Computed values

At the HSE level, tungsten digermanide (WGe$_{2}$) (I4/mmm) (+1% strain along [110], no Poisson relaxation) (remark: without LO-TO splitting) shows a highest Γ-point phonon frequency of 282 cm⁻¹.